First-principles data

Ir single adatom on wurtzite-structure ZnO (10-10), no adsorbates was studied in r²SCAN+rVV10 (remark: the adatom is metastable, as it's lower once it enters or rearranges the surface), where its distance to the closest O atom at the energetically most favorable site equals 1.91 Å, its perpendicular height over the clean surface's highest atom, in the most favorable site equals 0.93 Å, its Bader charge q in the most favorable site equals 0.05 e and its unsigned Hirshfeld spin moment of the adatom in its ground-state adsorption site equals 0.80 μ_B.